1. Zr2Se (P6_3/mmc): r2SCAN+D4, from the optical spectrum plasma energy of the free electrons 1.89 eV
2. ScRh6Ir (Fm-3m), wavelength: 633, thickness: 10: PBEsol, from the optical spectrum plasma energy of the free electrons 6.99 eV
3. Ru2BaSb2 (I4/mmm): r2SCAN, from the optical spectrum plasma energy of the free electrons 3.07 eV
4. CsCl-type TlLi, wavelength: 532, thickness: 10: r2SCAN, from the optical spectrum plasma energy of the free electrons 8.92 eV
5. Pd3CaP (P4/nmm): r2SCAN, from the optical spectrum plasma energy of the free electrons 3.43 eV
6. AuThSi (P-6m2): r2SCAN+rVV10, from the optical spectrum plasma energy of the free electrons 3.51 eV
7. Ti2Si2N5 (P-3m1): r2SCAN+rVV10, from the optical spectrum plasma energy of the free electrons 3.19 eV
8. CaCu3Ga2 (Cmmm), wavelength: 555, thickness: 10: PBEsol, from the optical spectrum plasma energy of the free electrons 6.30 eV
9. Sr4Cu3Ga (P-6m2), wavelength: 555, thickness: 10: PBEsol, from the optical spectrum plasma energy of the free electrons 3.27 eV
10. Bi4PbHg3Cs2 (P4mm): r2SCAN+rVV10, from the optical spectrum plasma energy of the free electrons 3.97 eV
11. Mo3Sc2Ge4 (Pnma): r2SCAN, from the optical spectrum plasma energy of the free electrons 1.35 eV
12. IrNiLu2 (Fm-3m), wavelength: 633, thickness: 10: PBEsol, from the optical spectrum plasma energy of the free electrons 5.57 eV
13. PdBa2Ge3 (P6/mmm): r2SCAN, from the optical spectrum plasma energy of the free electrons 2.53 eV
14. Bi7PdNa8Sb2 (Pmma), wavelength: 633, thickness: 10: r2SCAN+rVV10, from the optical spectrum plasma energy of the free electrons 6.28 eV
15. Ac2AsTe (P6_3/mmc), wavelength: 633, thickness: 200: PBEsol, from the optical spectrum plasma energy of the free electrons 3.10 eV
16. CuScSi (P-62m): r2SCAN, from the optical spectrum plasma energy of the free electrons 2.18 eV